Q: What does optB88-vdW//r²SCAN+rVV10 give for the reaction Hf(NMe2)4 → HfC8H24N4(H)* (in which the surface's O-H bond parts, with what it took from the surface in brackets; Hf(NMe2)4 = tetrakis(dimethylamido)hafnium) at a full inhibitor layer of 1-hexyne (bound by BuCCH + OH* → C6H9* + H2O; 5.0 per nm²), less one molecule per cell, on amorphous HfO2 with 6.7 OH per nm² (1.19 nm² cell) (remark: not checked against measurements; from a constrained structure, not a true saddle; one patch of a glass that a learned potential made; the top may be a constrained point on the way into the layer)?
A: The transition-state energy (relative to the separated reactants) is -0.71 eV.

Q: What does r²SCAN+rVV10 give for the reaction [C4H9S]* + MoO2(acac)2 → acac* + [C4H9S]MoO2(acac) (MoO2(acac)2 = bis(acetylacetonato)dioxomolybdenum) at a full inhibitor layer of butanethiol (bound by BuSH → C4H9S* + ½ H2; 5.6 per nm²) on bare TiN(100) surface (1.78 nm² supercell) (remark: not checked against measurements; from a constrained structure, not a true saddle; its electronic state is in doubt; the reference layer relaxed to a lower form)?
A: The transition-state energy (relative to the separated reactants) is 5.71 eV and the activation barrier (from the adsorbed state) is 6.33 eV.

Q: What does r²SCAN+rVV10 give for bis(cyclopentadienyl)cobalt adsorbed on a full inhibitor layer of butanethiol (bound by BuSH → C4H9S* + ½ H2; 5.7 per nm²), less one molecule per cell, on bare Ru(0001) (1.57 nm² cell) (remark: not checked against measurements)?
A: The molecular adsorption energy (negative if bound) is -0.53 eV.

Task: estimate the transition-state theory on r²SCAN+rVV10 result for the reaction Si2Cl6 → Si(SiCl3)Cl2* + Cl* at a full inhibitor layer of (dimethylamino)trimethylsilane (bound by SiMe3(NMe2) → SiC5H14N* + ½ H2; 2.0 per nm²) on bare tungsten(110) (cell footprint 1.48 nm², gas pressure set to 10 Pa) (remark: not checked against measurements; from a constrained structure, not a true saddle; other bonds change too; the inhibitors move aside, over an unknown barrier; the top may be a constrained point on the way into the layer; with estimated vibrations).
Answer: log10 of the net rate per site in s⁻¹, ignoring competing reactions (250 °C) -5.4, log10 of the net rate per site in s⁻¹, ignoring competing reactions (400 °C) -4.3 and log10 of the net rate per site in s⁻¹, ignoring competing reactions (550 °C) -3.5

Q: What does transition-state theory on rev-vdW-DF2//r²SCAN+rVV10 give for the reaction SiH3(NSi2H6) → SiH3* + NSi2H6* at a full inhibitor layer of butanethiol (bound by BuSH → C4H9S* + ½ H2; 6.1 per nm²), less one molecule per cell, on bare copper(111) (cell footprint 1.48 nm², gas pressure set to 10 Pa) (remark: not checked against measurements; from a constrained structure, not a true saddle; includes a rearrangement of the surface; other bonds change too; the inhibitors move aside, over an unknown barrier; the product can fall back, so it assumes a further step that takes 1 s; with estimated vibrations)?
A: The log10 of the net rate per site in s⁻¹, ignoring competing reactions (150 °C) is -30.9, the log10 of the net rate per site in s⁻¹, ignoring competing reactions (250 °C) is -27.9 and the log10 of the net rate per site in s⁻¹, ignoring competing reactions (350 °C) is -25.8.

Q: What does transition-state theory on HSE06-D3(BJ)//r²SCAN+rVV10 give for the reaction O-H* + Ru(acac)3 → O-Ru(acac)2* + Hacac (Ru(acac)3 = tris(acetylacetonato)ruthenium) at a full inhibitor layer of (dimethylamino)trimethylsilane (bound by SiMe3(NMe2) + H* → SiC3H9* + C2H7N; 2.8 per nm²), less one molecule per cell, on a-SiO₂ slab with 4.1 surface OH per nm² (cell footprint 1.45 nm², gas pressure set to 10 Pa) (remark: not checked against measurements; crowded by its periodic images; from a constrained structure, not a true saddle; one patch of a glass that a learned potential made; the slab has a lower form; the top may be a constrained point on the way into the layer; with estimated vibrations)?
A: The log10 of the rate constant of the reaction from the adsorbed state in s⁻¹ (250 °C) is -7.9.

Q: What does transition-state theory on rev-vdW-DF2//r²SCAN+rVV10 give for the reaction C2H5O* + H2O → EtOH + OH* at a full inhibitor layer of ethanol (bound by EtOH + OH* → C2H5O* + H2O; 5.6 per nm²) on Cu native-oxide surrogate, Cu₂O(100) with 5.6 bridging OH per square nanometer (cell footprint 1.43 nm², gas pressure set to 10 Pa) (remark: r2SCAN+rVV10 missed its lab check on layers' densities and losses)?
A: The log10 of the net rate per site in s⁻¹, ignoring competing reactions (150 °C) is -8.1, the log10 of the net rate per site in s⁻¹, ignoring competing reactions (250 °C) is -6.4, the log10 of the net rate per site in s⁻¹, ignoring competing reactions (350 °C) is -5.2 and the log10 of the net rate per site in s⁻¹, ignoring competing reactions (450 °C) is -4.3.

Q: What does rev-vdW-DF2//r²SCAN+rVV10 give for the reaction [C6H5N]H* + Ru(EtCp)2 → [C6H5N]Ru(EtCp)* + EtCpH (Ru(EtCp)2 = bis(ethylcyclopentadienyl)ruthenium) at a full inhibitor layer of aniline (bound by aniline → C6H6N* + ½ H2; 3.9 per nm²), less one molecule per cell, on O-precovered Mo(110) (θ = 0.5 ML, threefold hollows, 2×1 structure) (1.82 nm² supercell) (remark: not checked against measurements; from a constrained structure, not a true saddle)?
A: The transition-state energy (relative to the separated reactants) is 4.10 eV and the activation barrier (from the adsorbed state) is 4.72 eV.